Q: What does r2SCAN+rVV10 give for an unsupported 12-cation-layer (101) slab cleaved from ferroelectric o-Hf0.5Zr0.5O2 (Pca21) (c-axis polarization, alternating hafnium and zirconium planes, uptake of 1 OH⁻ per 37 Å² on the positive face and as many H⁺ on the negative face) (remark: not checked against measurements)?
A: The cation layer 7–8 spacing (numbering from the +P face) is 1.812 angstrom, the cation layer 8–9 spacing (numbering from the +P face) is 1.830 angstrom, the cation layer 9–10 spacing (numbering from the +P face) is 1.791 angstrom, the cation layer 10–11 spacing (numbering from the +P face) is 1.908 angstrom and the cation layer 11–12 spacing (numbering from the +P face) is 1.630 angstrom.

Q: What does r2SCAN+rVV10 give for an unsupported 8-cation-layer (011) slab cleaved from ferroelectric o-ZrO2 (Pca21) (polarization along the c axis, (1×2) surface cell, 1 O²⁻ added to the positive side and 1 removed from the negative side per 76 Å²) (remark: not checked against measurements)?
A: The cation layer 7–8 spacing (numbering from the +P face) is 1.616 angstrom.

Q: What does r2SCAN+rVV10 give for an unsupported 8-cation-layer (101) slab cleaved from ferroelectric o-HfO2 (Pca21) (polar axis: c, surface substitution: O by NH, 1 per face, cell area: 36 Å²) (remark: not checked against measurements; it may have no barrier to the lower form; only metastable)?
A: The cation layer 7–8 spacing (numbering from the +P face) is 1.553 angstrom.